Simulation summary

Formula & Symmetry & Case & experimental value & Theory & Remark & Result \\
\hline
MnP-type NiGe & - & (010) facet, 3.5 Å film & - & PBE & - & surface energy per unit area 1.17 J m⁻² \\
Tl$_2$FeGeTe$_4$ & I$\bar{4}$2m & (100) facet, 8.2 Å film & - & PBEsol & - & nearest-neighbor distance averaged over all atoms 2.783 angstrom; separation of the film's two opposite outermost atomic planes 6.905 angstrom; minimum nearest-neighbour distance 2.546 angstrom \\
Ag3BiSe3 & R3c & - & - & PBE & - & atomic volume 25.7 A^3/atom \\
TiCu & Amm2 & Zr on the Ti site (Zr$_{\mathrm{Ti}}$) (site 3 of 3), 8.33% Zr & - & PBE & - & a-axis length 4.481 angstrom; b-axis lattice constant 2.773 angstrom; unit-cell edge length c 14.37 angstrom; mean dopant–neighbour distance over the 12 closest atoms 2.843 angstrom; per-atom volume change ΔV/V$_0$ 1.800 % \\
α-NaHg & - & (001) facet, 10.7 Å film & - & r2SCAN & - & WF 2.74 eV \\
TiSn2S6 & C2/m & - & - & PET-OMAD-S+D3(BJ) (machine-learned potential) & - & atomic volume 19.8 A^3/atom \\
TiNbRu$_4$Al$_2$ & R$\bar{3}$m & (10$\bar{1}$0) facet, 3.7 Å film & - & r2SCAN & - & mean density of states in a window of roughly ±0.2 eV centred on E$_F$ 0.810 states/eV per atom \\
Si$_3$C & Imm2 & B on the Si site (B$_{\mathrm{Si}}$) (site 1 of 3), 8.33% B & - & GFN1-xTB (tight binding) & - & mean density of states in a window of roughly ±0.4 eV centred on E$_F$ 0.134 states/eV per atom \\
MoSSe & Pnma & neutral vacancy on the Mo sublattice (V$_{\mathrm{Mo}}$), 24-atom cell, from the pure elements & - & r2SCAN+D3(BJ)-ATM & doubtful: it includes the strain energy of another functional's geometry & defect formation energy 5.75 eV \\
ScSbSeTe$_2$ & - & neutral Te-on-Sb antisite (Te$_{\mathrm{Sb}}$) in a sheet, 35-atom cell & - & PBEsol & doubtful & ionisation energy 4.74 eV \\
2H-SiC & P6$_3$mc & - & SiC (cubic, F-43m): smallest direct gap 6.0 eV (300 K) & HSE06@PBE & - & computed E$_g$ (direct) 5.069 eV \\
W$_3$GeSi$_5$ & Fmm2 & Ga on the Si site (Ga$_{\mathrm{Si}}$) (next to 3 Ge, 2 Si and 5 W), 1 in 15 & - & r2SCAN & - & mean density of states in a window of roughly ±0.4 eV centred on E$_F$ 0.160 states/eV per atom \\
Ba$_3$BAsO$_3$ & P6$_3$/mmc & F on the O site (F$_{\mathrm{O}}$), 16.7% F & - & revPBE+D3(BJ) & doubtful & total spin moment per cell 0.000 μ_B; maximum spin magnetic moment on a single atom 0.000 μ_B \\
MgZn2Se3 & Imm2 & - & - & r2SCAN & - & atomic volume 23.9 A^3/atom \\
O'3-NaNiO$_2$ & C2/m & (100) facet, 5.0 Å film & - & r2SCAN & - & nearest-neighbor distance averaged over all atoms 1.923 angstrom; separation of the film's two opposite outermost atomic planes 4.856 angstrom; minimum nearest-neighbour distance 1.814 angstrom \\
B20 NiSi & - & (001) facet, 4.5 Å film & - & PET-OMAD-S (machine-learned potential) & - & surface energy per unit area 1.11 J m⁻² \\
ScInAlN$_3$ & Cm & - & - & LDA & - & computed E$_{gap}$ 2.00 eV \\
GeBi$_2$Te$_4$ & R3m & nanosheet, 1 layer & - & rev-vdW-DF2 & doubtful & ionisation energy 5.42 eV \\
L12 LaTl3 & Pm-3m & Hg substituting for Tl, 1 in 24 & - & PBE & - & substitution energy -0.01 eV \\
ordered Mg$_{0.5}$Zn$_{0.5}$S$_{0.5}$Se$_{0.5}$ & P3m1 & (11$\bar{2}$0) facet, 8.0 Å film & - & r2SCAN & - & ionisation energy 6.37 eV \\
MnZnS$_2$ & Cm & neutral Zn-on-Mn antisite (Zn$_{\mathrm{Mn}}$), 32-atom cell & - & AM05 & - & total spin moment per cell 5 μ_B; maximum spin magnetic moment on a single atom 4.370 μ_B \\
AlH$_3$ & Pnnm & (010) facet, 3.7 Å film & - & revPBE+D3(BJ) & - & ionisation energy 5.86 eV \\
HgMg2SeTe2 & Imm2 & (100) surface, 4.5 Å film & - & PBEsol & - & E$_{vac}$ − E$_{CBM}$ 3.73 eV \\
CdHgSSe & R3m & (11-20) surface, 4.2 Å film & - & PBEsol & - & ionisation energy 5.60 eV \\
AuCuSn$_2$ & P$\bar{3}$m1 & - & - & LDA & doubtful: it includes the strain energy of another functional's geometry & E$_f$ -0.17 eV atom⁻¹ \\
Mo4MnPtNi2 & P4/mmm & - & - & PBEsol & - & mean density of states in a window of roughly ±0.4 eV centred on E$_F$ 0.718 states/eV per atom \\
Nb6BiSb & Pm-3 & neutral Nb-on-Bi antisite, 32-atom cell, from the pure elements & - & PBEsol & - & defect formation energy 0.24 eV \\
ordered In$_{0.25}$Ga$_{0.75}$As & R3m & neutral Ga-on-In antisite (Ga$_{\mathrm{In}}$), 32-atom cell & - & PBEsol & - & computed ε(lowest unoccupied) − ε(highest occupied) 0.000 eV \\
L12 Zr$_3$Al & - & (111) facet, 10.1 Å film & - & PBEsol & - & WF 4.17 eV \\
Mg4PBr5 & P-62m & (10-10) surface, 20.4 Å film & - & revPBE+D3(BJ) & - & ionisation energy 5.74 eV \\
6H-CdI$_2$ & P$\bar{3}$m1 & nanosheet, 3 layers & - & PBE+D3(BJ) & - & ionisation energy 6.25 eV \\
Ge$_4$SiC$_3$ & P3m1 & (11$\bar{2}$0) facet, 6.7 Å film & - & PBE & - & nearest-neighbor distance averaged over all atoms 1.943 angstrom; separation of the film's two opposite outermost atomic planes 7.105 angstrom; minimum nearest-neighbour distance 1.326 angstrom \\